[LDA on r2SCAN+rVV10 geometries] unsupported 8-cation-layer (101) slab cleaved from ferroelectric o-Hf₀.₅Zr₀.₅O₂ (Pca21), P ∥ c, alternating Hf/Zr planes, 1 O_ads (peroxo) per face per 37 Å² (remark: not checked against measurements): energy of the parent bulk crystal relative to the bulk monoclinic (P21/c) phase = 43.3 meV per cation